DFT results

| crystal | space group | functional | number density of carriers of each sign without doping at 600 K [per cm³] | number density of carriers of each sign without doping at 900 K [per cm³] |
|---|---|---|---|---|
| Tl₂Te₃ | #15 | HSE06 + spin-orbit coupling | 6e+16 | 1.4e+18 |